Formula, Case, Method, Remark, Mean cation Bader charge in cation plane 1 [e], Mean cation Bader charge in cation plane 2 [e], Mean cation Bader charge in cation plane 3 [e], Mean cation Bader charge in cation plane 4 [e], Mean cation Bader charge in cation plane 5 [e], Mean cation Bader charge in cation plane 6 [e]
a shorted capacitor of polar (Pca21) Hf0.5Zr0.5O2 (001) on Ti-ended TiN(111) and under Al(111), "8 cation planes thick, ordered alloy, rock-salt TiN and fcc Al strained to fit the film, abrupt single-domain model, polarization counted from cubic fluorite, polarized away from the top interface, planes counted from the interface that the polarization points away from", r2SCAN+rVV10, not checked against measurements; the top electrode is strained by up to 6.9%; an electrode reconstructed; the film became distorted at an interface, 2.57, 2.67, 2.67, 2.67, 2.67, 2.64